* HfZr3O8 in P-4m2: PET-OMat-S (machine-learned potential) volume 11.5 Å³/atom
* AgReO4 in I41/a, +3.6% biaxial strain in the (100) plane, other dimensions held: PBEsol electron effective mass 0.98 m_e
* CdTiO2S in P4/mmm, same cell size and shape as PbTiO2S: PBE mean distance to the nearest neighbour 2.250 Å, mean distance from the Cd site to its 4 nearest neighbours 2.805 Å
* BaSrHf2O6 in Imm2, pressure: 20 GPa: r²SCAN electron effective mass 0.60 m_e
* Pd3Bi2AlI2 in I-4m2, pressure: 3 GPa: PBE+D3(BJ) volume 23.2 Å³/atom
* YSc2AlN4 in R3m: r2SCAN+SOC (remark: doubtful: it includes the strain energy of another functional's geometry) formation energy -1.82 eV/atom
* TiVO3 in R-3, +2% biaxial strain in the (11-20) plane: PBE largest spin moment on one atom 1.592 μB, energy relative to the unstrained cell 7.090 meV/atom, mean in-plane stress, positive in tension 5.502 GPa
* PbHgSeTe in Pmm2: PBE0 (remark: doubtful: the step to a band edge, which was taken from another method's bands, may not hold here) theoretical band gap 1.15 eV
* NiCu3 in Pmmm, (001) plane strained biaxially by -2.4%: MEAM (force field) energy relative to the unstrained cell 11.90 meV/atom, mean in-plane stress, positive in tension -6.952 GPa
* BaTi2HfO6 in P4/mmm: PBE density 6.978 g/cm³, mean distance to the nearest neighbour 2.086 Å, lattice constant a 3.951 Å, lattice constant c 7.737 Å, mean distance from the Ti site to its 6 nearest neighbours 1.969 Å
* GeZrO4 in P21/c: PBE hole mass (harmonic mean over directions) 1.941 m_e, energy relative to the P-4m2 structure -151.3 meV/atom
* WMoO6, free-standing 2D crystal: LDA (remark: doubtful) electron affinity 7.56 eV
* YRu4Al8 in I4/mmm: PET-OMat-S (machine-learned potential) volume 16.0 Å³/atom
* BaSrIn2O5 in Cc, under uniaxial strain of +0.5% in the [100] direction: r²SCAN volume 16.3 Å³/atom
* MoReS2Te2 in Pmn21: r2SCAN+D3(BJ) formation energy -0.42 eV/atom
* CuPt-ordered InGaP2: PBE volume 23.6 Å³/atom
* BaCaSi4 in C2221: PBEsol volume 23.0 Å³/atom
* WMo3 in R-3m: MACE-MPA-0 (machine-learned potential) formation energy 0.00 eV/atom
* MgZrO3 in R3c: HSE06 theoretical smallest direct gap 6.434 eV
* RbKMnF4 in I4mm: PBE volume 18.0 Å³/atom
* Pb3SeO6 in Cmcm: r²SCAN (remark: doubtful) hole mass (harmonic mean over directions) 3.989 m_e
* ScRh6C2S2 in Pm, (100) plane strained biaxially by +2%: TPSS density of states within about 0.4 eV of the Fermi level 0.556 states/eV per atom
* CuTaO3 in R-3c: PBEsol shear modulus (Hill average) 56.45 GPa, Young's modulus (Hill average) 156.9 GPa, highest zone-centre vibration of the computed cell 831.7 cm⁻¹, Poisson's ratio (Hill average) 0.390, longitudinal speed of sound in a polycrystal 5.944 km/s, transverse speed of sound in a polycrystal 2.523 km/s
* MnFeNi in P3m1: PBEsol density of states within about 0.2 eV of the Fermi level 1.289 states/eV per atom, mean Fermi velocity 2.778 10⁵ m/s